According to r2SCAN, an H atom (of a hydroxyl; nearest O at 0.973 and 1.98 Å; its O has Ga at 1.91 Å (which has 4 O), In at 2.24 Å (5 O), Zn at 2.33 Å (5 O)) at interstitial H (charge -1; as a hydroxyl; nearest metals Ga at 2.5 Å, Zn at 2.6 Å, Ga at 2.6 Å, In at 2.8 Å and Ga at 3.0 Å) in InGaZnO$_{4}$ quenched into the amorphous state at 270 K ps⁻¹ (remark: such values missed their lab check, which had only other elements; a learned potential made the glass; metals trap two of the electrons, and in HSE06 such forms are almost never as stable as charge +1; includes a lasting rearrangement of the glass) has a C_Q(²H) of 0.266 MHz and an EFG asymmetry parameter η of 0.04.